DFT results

Calculations on C6H4ClIO [P21/c] with r2SCAN+rVV10 shifted to the HSE06 gap yield a refractive index n$_{b}$ at 589 nm of 1.74, a refractive index at 589 nm in a direction 35° from the a axis of 1.89 and a principal refractive index at 589 nm (axis inclined 17° to c) of 2.09.